Computed values

bare cubic TaN(100), distorted, surface Ta atom (bonded to 5 N, and to O of the adsorbate; 0.4 Å below the adsorbate-free surface's top heavy atom; one of 2 alike) beside intact adsorbed O3, coverage 0.65 per nm² by r²SCAN+rVV10 (remark: the thin slab distorts; the surface is metastable, as it has a lower form; at best metastable, as a reacted form is lower) => smallest bond length d(Ta–N) 2.20 angstrom, max. Ta-N bond distance 2.38 angstrom, surface–adsorbate Ta–O bond length 1.94 angstrom